Simulation summary

[r²SCAN] Y2Rh3Sb (space group P63/mmc): average Bader volume per Y atom = 15.1 Å³, average Bader volume per Rh atom = 20.7 Å³, average Bader volume per Sb atom = 20.9 Å³
[r²SCAN] tetragonal Ni₉AlGe₂ (space group P4/mmm, No. 123): Ni 3d partial density of states at the Fermi level per eV per Ni atom = 0.73, Al 3p partial density of states at the Fermi level per eV per Al atom = 0.050, Ge 4s partial density of states at the Fermi level per eV per Ge atom = 0.016, Ge 4p partial density of states at the Fermi level per eV per Ge atom = 0.073
[r²SCAN] tetragonal YPd₅P (space group P4/mmm, No. 123): CIE 1976 lightness = 81, a* (CIELAB colour) = -4, colour coordinate b* = 7, CIELAB chroma = 7
[r2SCAN+rVV10] hexagonal GdHI₂ (space group P6₃/mmc, No. 194): energy above the convex hull = 0.0 meV atom⁻¹, cohesive energy of the solid = 3.77 eV per atom, mass density = 6.33 g cm⁻³, SOC-corrected formation energy = -1.376 eV per atom
[r²SCAN] orthorhombic Ti₄CuN₂ (space group Cmcm, No. 63): Ti 3d partial density of states at the Fermi level per eV per Ti atom = 0.71, Cu 3d partial density of states at the Fermi level per eV per Cu atom = 0.18, N 2p partial density of states at the Fermi level per eV per N atom = 0.067
[HSE] triclinic C₂₆H₁₀F₂N₄S₂ (space group P1̄, No. 2): calculated energy gap = 0.89 eV
[r²SCAN] monoclinic Ba₈InSn₂ (space group C2/m, No. 12): relative change in magnetic moment per unit volumetric strain, (dM/M)/(dV/V) = 0.41, B = 15.8 GPa
[r²SCAN] monoclinic SrGeO₃ (space group P2₁/c, No. 14): electron effective mass = 0.43 m_e
[r2SCAN+rVV10] orthorhombic BaZnSnS₄ (space group Fdd2, No. 43): NN Zn–S separation = 2.28 angstrom, NN Sn–S separation = 2.37 angstrom, NN Ba–S separation = 3.23 angstrom
[r2SCAN+U+rVV10] trigonal KCuFe₂Cl₈ (space group P3̄, No. 147): calculated direct band gap = 1.02 eV
[r2SCAN+rVV10] rhombohedral Rb₃NaPa₃Se₈ (space group R3̄m, No. 166): heat of formation = -1.58 eV per atom
[r²SCAN] tetragonal ScMnRh₂ (space group P4/mmm, No. 123): NN Mn–Rh separation = 2.70 angstrom, NN Sc–Rh separation = 2.70 angstrom
[r²SCAN] rhombohedral BaSr₂(AsO₄)₂ (space group R3̄m, No. 166): linear pressure coefficient of E_g = 65.0 meV/GPa, calculated ∂E_g/∂(ln V) = -5.56 eV, calculated V(∂E_g^dir/∂V) = -4.47 eV, B = 85.5 GPa
[r²SCAN] hexagonal LaMn₆Sn₄Ge₂ (space group P6/mmm, No. 191): resistivity–mean free path product along the worst axis = 20.9 ×10⁻¹⁶ Ω m², transport spin polarization P_t = 37 %
[r²SCAN] tetragonal RuPt₅ (space group P4/mmm, No. 123): electric field gradient V_zz at Ru = -1.58 ×10²¹ V/m², η_Q(Ru) = 0.00, magnitude of e²qQ/h at the Ru site = 17.5 MHz, highest ν_NQR(Ru) = 5.26 MHz
[r²SCAN] orthorhombic Pd₄CuGa (space group Cmmm, No. 65): elastic shear modulus = 56.8 GPa, elastic modulus (E) = 154 GPa, Poisson coefficient = 0.35, mass density = 11 g cm⁻³, B = 175 GPa, A_U = 1.5